Calculated properties

| Crystal | Space group | System | Theory | Remark | Result |
|---|---|---|---|---|---|
| MgO | Fm-3m | interstitial Zn, neutral, 1e20 defects/cm³ | PBEsol (partly with r2SCAN force constants) + T-matrix and Boltzmann transport | the same calculation in r2SCAN missed its lab check | κ_ph at 300 K for a 20 nm phonon-boundary scattering length 13.3 W m-1 K-1; κ_ph at 300 K for a 100 nm phonon-boundary scattering length 18.5 W m-1 K-1; κ_ph at 300 K for a 1000 nm phonon-boundary scattering length 23.4 W m-1 K-1 |
| a-In–Ga–Zn–O with cation ratio In:Ga:Zn = 3:1:1 | - | In atom (bonded to 5 O at 2.07 to 2.18 Å), defect-free, melt-quenched sample 6 | r2SCAN with semicore states | such values missed their lab check, which had only other elements; a learned potential made the glass | ¹¹⁵In NMR quadrupolar coupling parameter C_Q 134 MHz |
| CH3OH(ads) → CH2OH(ads) + H(ads) on MeCp-covered Rh(111) (1.9 MeCp/nm²) | - | supercell area of 1.57 nm² | rev-vdW-DF2 | not checked against measurements | surface reaction energy ΔE, each adsorbate in its own cell -0.12 eV |
| monoclinic (P21/c) HfO2 with La on 6.25% of the cation sites and H on 3.12% of the anion sites | - | stress-free, one quasi-random Hf30La2O62H2 cell | LDA | - | mean static relative permittivity at constant strain 18.1; lowest principal static dielectric constant at constant strain 15.0; ε_2^S (static, ε_1^S ≤ ε_2^S ≤ ε_3^S, principal values) 18.8; largest eigenvalue of the static dielectric tensor at fixed strain 20.4 |
| the reaction AlH3(N(CH3)3)* → AlH2(N(CH3)3)* + H* on Al-terminated RuAl(100) precovered with 3.1 (Cp) per nm² | - | 1.61 nm² cell | rev-vdW-DF2 | this method missed its lab check on clean surfaces' barriers; the clean surface's cell may differ in width | transition-state energy relative to that on the clean surface, both referenced to the gas phase 1.21 eV |
| interstitial H near the interfaces of HfO2 on an interfacial SiO2 layer on Si(001) | - | 2.8 Å into the amorphous SiO2 from interface 3, the second interface of SiO2 with HfO2, bonded to 1 O at charge +1, bonded to 1 Si at charge -1, Fermi level at the VBM of Si, against H2 molecules | HISS | one site in one model; includes a wider rearrangement of the stack; its rebonding leaves an atom further out short of a bond; not checked against measurements | formation energy of the -1 charge state 1.56 eV |
| HF2⁻-induced Ge–Ge cleavage of GeH2(GeH3)-GeH3 in water (cluster model for Ge) | - | 1 extra explicit H2O, 1 M etchant, direct path, no adduct | ωB97M-V/SMD//B3LYP-D4 | this method missed its lab check; the change with temperature is unreliable; a lower path may exist; with so few waters the barrier may be far off; ωB97M-V's barriers for Ge and SiGe are far above those from measured etch rates | Δ‡G at 80 °C (greatest increase from the reactants or any preceding local minimum) 148.8 kJ/mol; log10 of the per-bond transition state theory rate in s⁻¹ at 80 °C in 1 M etchant -9.1 |
| YAG (Y3Al5O12) | Ia-3d | Li at an interstitial site | DD-RSH-CAM | a lower state may be missing; this method missed its lab check on levels | zero-phonon line for hole capture in charge state 0 7.32 eV; reorganization energy for hole capture by the q = 0 defect 1.08 eV; average phonon energy ⟨ħω⟩ for hole trapping at a defect of charge 0 65 meV; lower bound to the Huang-Rhys S factor for hole capture at a centre in charge state 0 16.7; classical nonradiative hole-trapping barrier (defect charge 0 before capture) 9.00 eV; photoluminescence peak energy for radiative recombination of a valence-band hole with the defect in charge state 0 6.24 eV |
| α-cristobalite SiO2(101) with a single-silanol density of 4.9 nm⁻² | - | band of the O-H stretch of hydrogen-bonded OH bonded to Hf and Si (one mode per cell) at the reacting site before the step O-HfCl3* + H2Se → O-HfCl2(SeH)* + HCl (earlier: HfCl4 binds at O-H and loses Cl as HCl), 1.6 nm² surface cell | r2SCAN+rVV10 | such values missed their lab check in r2SCAN+rVV10; rough for a hydrogen-bonded group | Morse-estimated fundamental ν_01 3326 cm⁻¹ |
| a-In–Ga–Zn–O with cation ratio In:Ga:Zn = 3:2:1 | - | O atom (bonded to 3 In; 3.80 Å from the defect) at interstitial H (charge -1; as H on metal; nearest metals In at 1.8 Å, Ga at 2.4 Å, Ga at 2.9 Å, In at 2.9 Å and Zn at 3.0 Å) | LAK on r2SCAN geometries | such values missed their lab check; a learned potential made the glass; usually not the lowest form at this charge | C_Q(¹⁷O) 5.31 MHz |
| H-covered Ge(110) with one adatom bound to each topmost Ge | - | etch step (*Ge)(*GeH)2Ge(OH) + HF(g) → (*GeH)2GeF(OH) + *GeH (HF breaking the Ge-Ge back bond), cell area 1.36 nm² | rev-vdW-DF2//r2SCAN+rVV10 | not checked against measurements | pre-reaction adsorption energy (negative = favorable) -0.52 eV; relative energy of the product (separated reactants = 0) -0.01 eV |
| HfZrO4 | P2_1 | substitutional Ag on the Hf site, alloy with ordered site occupancies | DD-RSH-CAM | less sure for a partly filled d or f shell | (1+/0) thermodynamic transition level above the valence band edge 1.35 eV; (1+/0) thermodynamic transition level below the conduction band edge 5.37 eV; (0/1-) thermodynamic transition level above the valence band edge 1.82 eV; (0/1-) thermodynamic transition level below the conduction band edge 4.90 eV; (1-/2-) thermodynamic transition level above the valence band edge 2.07 eV; (1-/2-) thermodynamic transition level below the conduction band edge 4.65 eV |
| interstitial O near the interface of HfO2 on Si(001) | - | 0.5 Å into the amorphous HfO2 from interface 1, the upper (001) face of Si against HfO2, bonded to 1 Hf + 2 Si at charge 0, bonded to 1 Hf + 1 Si at charge -2, Fermi level at the VBM of Si, against O2 molecules | HISS | one site in one model; its rebonding leaves an atom further out short of a bond; not converged with the cell's size; not checked against measurements | formation energy of the -1 charge state -0.21 eV |
| monoclinic ZrO2 | - | substitutional Cd on the Zr site, charge -1, spin 1/2, about C1 symmetry, nucleus: Zr with 7 O at 2.10 to 2.17 Å, 2.1 Å from the atom with the most spin | DD-PBE0 on HSE06 geometries | this charge is never the stable one; the isotropic part is numerically unsure by about 3 MHz; the isotropic part lacks core polarization | ⁹¹Zr isotropic hyperfine coupling constant 12.3 MHz |
| bare AlN(10-10) | - | surface N atom (bonded to 3 Al, and to C of the adsorbate; 0.2 Å above the adsorbate-free surface's top heavy atom) beside intact adsorbed hexafluoroacetylacetone (enol), coverage 1.08 per nm² | PBEsol ΔSCF on r2SCAN+rVV10 geometries | its lab check passed, but had no case like this; at best metastable, as a reacted form is lower | E_B(N 1s) (adsorbate-free surface E_vac = 0, calibrated to one experimental line) 402.81 eV; XPS chemical shift of N 1s from the substrate component 1.45 eV |
| reaction IrCp(CO)2* → Ir(cyclo[CCHCHCHCH])(CO)2* + H* on Ir(211) precovered with 5.5 H per nm² | - | supercell area of 1.82 nm² | harmonic transition-state theory on optB88-vdW//rev-vdW-DF2 | the same calculation in rev-vdW-DF2 missed its lab check on clean surfaces' barriers; may be too fast, as any rise to the separated fragments isn't counted | log10 of the reactive sticking probability at 300 °C, assuming no blocking by the layer 0.0 |
| hydroxylated anatase TiO2(001), with 4.7 terminal OH per nm² | - | surface Ti atom (bonded to 5 O, and to O of the adsorbate; 1.6 Å below the adsorbate-free surface's top heavy atom) beside intact adsorbed EtOH, coverage 0.78 per nm² | HSE06 ΔSCF on r2SCAN+rVV10 geometries | the real surface's full reconstruction is left out; less sure for a transition metal in a compound | XPS chemical shift of Ti 2p3/2 from the substrate component 0.02 eV |
| selenium at the coincidence-lattice interface of copper (111) with the nitrogen-terminated (111) face of TiN | - | ground-state solute site, one solute per 0.66 nm² of interface, lattice-matched at 4:3 surface cells with a 30° twist, TiN strained by -2.4% and -2.4% | r²SCAN | an idealized interface, with no sites tried inside the TiN | shortest Se-Cu distance from the solute 2.46 Å; Bader partial charge of the Se impurity atom -0.52 e; Voronoi cell volume of the Se solute 12.2 Å^3 |
| polar orthorhombic (Pca21) HfO2 with Y on 6.25% of the cation sites and compensating vacancies on 1.56% of the O sites, with the dopants filling adjacent cation planes in turn, normal to the polar phase's b axis | - | stress-free, Hf30Y2O63 cell | LDA | not checked against measurements | mean electronic dielectric constant 5.09 |
| rutile SnO2 | - | substitutional Ru on the Sn site, charge 0, spin 1, about D2h symmetry, nucleus: Sn with 6 O at 2.06 to 2.07 Å, 3.19 Å from the atom with the most spin, mean of 2 alike | HSE06 | the isotropic part lacks core polarization | A(¹¹⁹Sn) principal value (smallest in magnitude) 62.9 MHz; intermediate-magnitude principal component of the tin-119 hyperfine interaction 63.1 MHz; A(¹¹⁹Sn) principal value (largest in magnitude) 65.9 MHz |
| reaction SiF3-Si(OH)3 + HF2⁻ (Si-Si cleavage, aqueous, Si cluster model) | - | 1 M etchant, 3 more waters treated explicitly, associative channel | ωB97M-V/SMD//B3LYP-D4 | this method missed its lab check | relative Gibbs energy of TS4 (2 H transfers, 25 °C, separated reactants taken as zero) 24.6 kJ/mol; Gibbs free energy change from the separated reactants to the product complex at 25 °C -190.8 kJ/mol |
| the reaction Co(Me-amd)* + O* → Co* + CH3NC(CH3)(O)NCH3* on Co(0001) | - | Me-amd: N,N'-dimethylacetamidinate | rev-vdW-DF2 | this method puts whole depositions too far uphill | surface reaction energy ΔE, each adsorbate in its own cell 1.29 eV |
| gaseous Cr(tBu-amd)2(C5H7N2) (C5H7N2 has SMILES Cc1cc(C)[n-]n1) | - | from the crystal with space group P21/c, 4 formula units per primitive cell | r2SCAN on an unrelaxed geometry taken from a crystal | - | S = 1/2 state energy relative to S = 3/2 103 kJ/mol; S = 5/2 state energy relative to S = 3/2 340 kJ/mol |
| amorphous In-Ga oxide (In:Ga = 1:1) | - | O atom (bonded to 1 In and 2 Ga; 3.84 Å from the defect) (the lower in coupling of 2 such) at an O vacancy with one H 2.4 Å away (charge -1; as H on metal; the missing O was bonded to 1 In and 2 Ga; the metals nearest to the vacant site are Ga at 1.3 Å, In at 1.9 Å, Ga at 2.2 Å, Ga at 3.6 Å and In at 3.6 Å) | HSE06 on r2SCAN geometries | such values missed their lab check; a learned potential made the glass; metals trap two of the electrons, and in HSE06 such forms are almost never as stable as charge +1 | C_Q(¹⁷O) 4.99 MHz |